r²SCAN+rVV10 gives tBuCOOH adsorbed on Ru(0001), with a full layer of H in fcc hollows (coverage 0.99 per nm², intact) a net Bader charge on the adsorbate of -0.03 e and a work function change on adsorption of -0.38 eV.